At the LMBJ level, triclinic PbBiAsO₅ (P1̄) shows a mean electron effective mass of 0.78 electron masses.

According to DFT-r2SCAN, trigonal PbMgSnS₃ (P3m1) has a mean electron effective mass of 0.31 electron masses.

According to vdW-DF-cx, monoclinic W₃Se₃S₂Te (Cm) has a mean electron effective mass of 0.60 electron masses.

According to TM, orthorhombic Ga₄Al₃Sb₃As₄ (Imm2) has a mean electron effective mass of 0.07 electron masses.